| Compound | System | Method | Remark | C 1s core-level binding energy (CLBE, from the surface's pre-adsorption vacuum level, aligned to one measured peak) [eV] |
|---|---|---|---|---|
| (101) face of alpha-cristobalite SiO₂ carrying 4.9 hydroxyls per square nanometre as single silanols | C atom (in a molecule with no bond to the surface; bonded to H and 2 C; one of 2 alike) of intact adsorbed Ni(acac)2, coverage 0.61 per nm² | PBEsol ΔSCF on r²SCAN+rVV10 geometries | its lab check passed, but had no case like this | 289.97 |
| hydroxylated monoclinic ZrO2(001), with 7.5 bridging OH per nm² | C atom (in C9H24N3Zr; bonded to 3 H and N; one of 3 alike) of the adsorbed product of the step O-H* + Zr(NEtMe)4 → O-Zr(NEtMe)3* + HNEtMe, coverage 0.93 per nm² | PBEsol ΔSCF on r²SCAN+rVV10 geometries | its lab check passed, but had no case like this; the product may have lower forms | 290.11 |
| surface-hydroxylated m-HfO₂(1̄11) (2.3 OH_t and 2.3 OH_br per nm²) | C atom (in C8H10O2Ru; bonded to O and Ru; one of 2 alike) of the adsorbed product of the step Ru(dmbd)(CO)3 → Ru(dmbd)(CO)2* + CO (dmbd = 2,3-dimethylbutadiene), coverage 0.76 per nm² | PBEsol ΔSCF on r²SCAN+rVV10 geometries | its lab check passed, but had no case like this; the product may have lower forms | 291.81 |
| amorphous Al₂O₃ surface with OH at an areal density of 7.2 nm⁻² | C atom (bonded to O and 3 C; one of 4 alike) of intact adsorbed Hf(OtBu)4, coverage 0.45 per nm² | r²SCAN ΔSCF on r²SCAN+rVV10 geometries | its lab check passed, but had no case like this; one small patch, and a learned potential made the glass; the surface is metastable, as it has a lower form; partly dissociated, with a bond stretched by over 18%; a bond of the surface opens | 291.37 |